Experimentally, CdGa2S4 (phase not stated) at ambient pressure has a Debye temperature of 394 K (100 K, calorimetric, effective value from heat capacity at the stated temperature). defect chalcopyrite cadmium gallium sulfide (space group I-4, #82) (at 6 GPa) was studied in PBEsol, where its θ<sub>D</sub> from elastic constants equals 294.5 K. Experimentally, TiN (Fm-3m) has a = 4.239 Å (293 K) and a density of 5.44 g/cm³ (cubic, theoretical (X-ray) density). rock-salt TiN (space group Fm-3m) was studied in PBEsol, where its lattice parameter a equals 4.204 Å, its mass density equals 5.532 g/cm³, its mean nearest-neighbor separation equals 2.102 Å, its shortest N–neighbor distance in the first coordination shell equals 2.102 Å and its maximum first-shell N–neighbour separation r<sub>max</sub> equals 2.102 Å. Ga<sub>2</sub>Al<sub>2</sub>P<sub>3</sub>As (space group P3m1, #156) was studied in HSE06, where its calculated E<sub>g</sub> equals 2.18 eV. ordered Ga<sub>0.5</sub>Al<sub>0.5</sub>N (space group I-42d, #122) was studied in PET-OMAD-S (machine-learned potential), where its Voigt–Reuss–Hill shear modulus equals 106.7 GPa, its Hill Young's modulus E<sub>H</sub> equals 269.1 GPa, its c<sub>11</sub> equals 271.4 GPa, its c<sub>12</sub> equals 145.4 GPa, its c<sub>13</sub> equals 145.4 GPa and its c<sub>33</sub> equals 275.0 GPa. ScYN2 (space group R3m) (on the lattice of ScInN2) was studied in PBEsol, where its mean nearest-neighbor separation equals 2.072 Å and its mean Y-site bond distance (CN = 4) equals 2.173 Å. When ZnS (2H, P63mc) at ambient pressure is measured, the band gap is 3.91 eV (2 K, gap at Gamma). Within GW (G₀W₀@PBEsol), wurtzite ZnS (space group P63mc) (at 8 GPa) is found to have a calculated smallest valence-to-conduction band gap at the same k-point of 3.813 eV. B2 RhAl (space group Pm-3m) (-1.5% uniaxial strain along [111]) was studied in PBEsol, where its calculated E<sub>g</sub> equals 0.00 eV. Within HSE06@PBE, ZrPtGe (space group F-43m, #216) (at 6 GPa) is found to have a calculated smallest valence-to-conduction band gap at the same k-point of 2.496 eV.